Calculated properties

1. Ga1 In2 Te3 in P-3m1, point defect v_{In}⁰, cell size N_atoms = 24: r²SCAN DOS within ~0.4 eV of E_F 0.381 states/eV per atom
2. Al1 Ca2 Cu3 Ge4 in P-4m2, point defect Cu_{Ge}⁰ (site 1 of 3), 30-atom cell, μ_i = μ_i(pure element): optPBE-vdW (remark: doubtful: it includes the strain energy of another functional's geometry) formation energy 0.14 eV
3. CsHgBiF6 in P312, (11-20) surface, 9.4 Å film: HSE12+SOC conduction band minimum below the vacuum level 2.81 eV
4. SnSi5 in Cmc21, neutral Li interstitial, 36-atom cell, Sn-rich: HSE (remark: doubtful: it includes the strain energy of another functional's geometry) formation energy 0.06 eV